DFT results

* gas-phase reaction e + CrOF2 → CrF2 + O⁺ + 2e: CCSD(T)//ωB97X-D3(BJ) (remark: not checked against measurements; a large triples correction) thermodynamic threshold energy at 0 K 18.66 eV
* gaseous CrCp2, name: bis(cyclopentadienyl)chromium: B2GP-PLYP-D3(BJ)//ωB97X-D3(BJ) Eel(quintet) − Eel(triplet) 0.40 eV
* 4H-carborundum, lead atom occupying a carbon lattice site, 4H polytype, hexagonal (h) C site, neutral, 1e20 defects/cm³, 300 K, relaxation-time approximation: HSE06 (partly with r2SCAN force constants) + T-matrix and Boltzmann transport (remark: the same calculation in r2SCAN missed its lab check; from a small supercell, whose images affect the defect strongly) frequency below which phonons contribute 50% of κL 5.8 THz, mean free path below which phonons carry 50% of the heat 100 nm
* hydroxylated wurtzite ZnO(0001), with 5.6 bridging OH per nm², band of the rock of CH3 bonded to Si (mixed with the antisymmetric Si-C stretch of CH3 bonded to Si; the 3rd highest in wavenumber of 3 such; 2 modes per cell) at the reacting site after the step O-H* + SiMe3(NMe2) → O-SiMe3* + HNMe2, 1.1 nm² cell: rev-vdW-DF2 (remark: such values missed their lab check in r2SCAN+rVV10; the slab has an unscreened polarization field; the product may have lower forms) intensity-weighted average harmonic wavenumber 642 cm⁻¹